{"formula": "rhombohedral InGa4P2As3", "sg": "R3m", "case": "at 1 GPa", "xc": "PET-OMAD-S (machine-learned potential)", "lowest optical phonon at the zone centre (negative if imaginary) [cm⁻¹]": 37.55}
{"formula": "triclinic In2AlGaSe4", "sg": "P1", "case": "+0.8% biaxial strain in the (001) plane", "xc": "r2SCAN", "remark": "doubtful: this method may have relaxed the cell to another structure than the given one", "lowest optical phonon at the zone centre (negative if imaginary) [cm⁻¹]": 22.84}
{"formula": "tetragonal RbCsMgBrCl3", "sg": "I4mm", "case": "+2% biaxial strain in the (001) plane", "xc": "r2SCAN", "lowest optical phonon at the zone centre (negative if imaginary) [cm⁻¹]": 47.49}
{"formula": "trigonal Sc2AlF9", "sg": "P-3m1", "case": "-2.4% biaxial strain in the (0001) plane, other dimensions held", "xc": "r2SCAN", "lowest optical phonon at the zone centre (negative if imaginary) [cm⁻¹]": -67.74, "mean electronic relative permittivity": 2.058, "long-wavelength refractive index (mean over directions)": 1.435, "birefringence (extraordinary less ordinary index)": 0.010}
{"formula": "rhombohedral MgCdZn3S5", "sg": "R3m", "xc": "MACE-MPA-0+D3(BJ) (machine-learned potential)", "lowest optical phonon at the zone centre (negative if imaginary) [cm⁻¹]": 29.86}
{"formula": "tetragonal Na2GeN2", "sg": "I4/mmm", "case": "+1.5% biaxial strain in the (100) plane", "xc": "SOGGA", "lowest optical phonon at the zone centre (negative if imaginary) [cm⁻¹]": 95.40}
{"formula": "cubic Co4Ti3Mn", "sg": "Im-3m", "xc": "PET-OMat-S (machine-learned potential)", "lowest optical phonon at the zone centre (negative if imaginary) [cm⁻¹]": 127.5}
{"formula": "tetragonal PtCo2Pd", "sg": "P4mm", "xc": "PET-OMat-S (machine-learned potential)", "lowest optical phonon at the zone centre (negative if imaginary) [cm⁻¹]": 97.81}
{"formula": "orthorhombic Ga3Al2AsSb4", "sg": "Imm2", "case": "+1.5% uniaxial strain along [010], other dimensions held", "xc": "PET-OMat-S (machine-learned potential)", "lowest optical phonon at the zone centre (negative if imaginary) [cm⁻¹]": 45.24}
{"formula": "tetragonal Zr2AgAl", "sg": "I4/mmm", "xc": "PET-MAD-S 1.6 (machine-learned potential)", "lowest optical phonon at the zone centre (negative if imaginary) [cm⁻¹]": 119.0}
{"formula": "orthorhombic VPd5", "sg": "Cmmm", "xc": "HSE06", "lowest optical phonon at the zone centre (negative if imaginary) [cm⁻¹]": 112.8}
{"formula": "monoclinic Cs2RbKF4", "sg": "P2/m", "case": "on the lattice of Cs2RbTlF4", "xc": "HSE06", "lowest optical phonon at the zone centre (negative if imaginary) [cm⁻¹]": 42.92}